First-principles data

IrCo2 (space group P-3m1, trigonal), +0.8% biaxial strain in the (0001) plane; GGA-PBEsol; (0001) out-of-plane strain -0.399 %
RhCo4Ga5 (space group P4/mmm, tetragonal), +1% uniaxial strain along [001]; r²SCAN; magnetic moment 0.19 μB per atom
NaIBr2 (space group R-3m, rhombohedral); PBEsol+D3 (remark: doubtful: it relaxed to a cell whose proportions differ from the given one's by over 8%; without LO-TO splitting); ω_max(Γ) 195 cm⁻¹
Y2PbC (space group P63/mmc, hexagonal); GGA-PBEsol; V/N 22.3 A^3/atom
GeCN2 (space group P63/mmc, hexagonal); MGGAC; theoretical minimum vertical band gap 1.512 eV
RaCrF6 (space group R-3m, rhombohedral); HSE; maximum local spin moment 2.011 Bohr magnetons
Lu3O (space group P63/mcm), +1.6% biaxial strain in the (10-10) plane; r2SCAN+SOC; theoretical band gap 0.00 eV
high-temperature cubic Ni3Sn; SevenNet-l3i5 (machine-learned potential) (remark: doubtful: the cell is unstable against strain in DFT); single-crystal elastic constant C11 141.9 GPa; single-crystal elastic constant C12 175.2 GPa; single-crystal elastic constant C44 81.74 GPa
CB4Cl6O (space group R3m, rhombohedral); GLLB-SC (remark: doubtful); hole eff. mass (directional harmonic avg.) 5.314 m_e
CrTa2NbN4 (space group R3m, rhombohedral); OFR2 (remark: doubtful: it includes the strain energy of another functional's geometry); formation energy -0.99 eV/atom
Cu3Au-type Pt3Ge; HSE; formation energy -0.37 eV/atom
K5AuBi2 (space group R-3m); GGA-PBEsol; formation energy -0.40 eV/atom
iridium(IV) fluoride (IrF4) (space group Fdd2, orthorhombic), +1% biaxial strain in the (100) plane; optPBE-vdW; density of states within about 0.2 eV of the Fermi energy 0.686 states/eV per atom; spin polarisation near the Fermi level -93.93 %; maximum local spin moment 0.662 Bohr magnetons
Pb4CdS4Te (space group I4/m), +1% uniaxial strain along [100], other dimensions held; HSE; theoretical minimum vertical band gap 1.542 eV; energy relative to the unstrained structure 0.626 meV per atom; stress along the uniaxial loading direction (positive for tension) 0.830 GPa
TaRuAl (space group Amm2, orthorhombic); LDA; theoretical band gap 0.00 eV
Nb2MoPt (space group P4/mmm, tetragonal); MACE-MPA-0 (machine-learned potential); single-crystal elastic constant C44 56.85 GPa; Poisson's ratio (Hill) 0.367; polycrystalline longitudinal sound velocity 4.994 km/s; shear sound speed (polycrystalline) 2.287 km/s; Θ_D (elastic) 299.9 K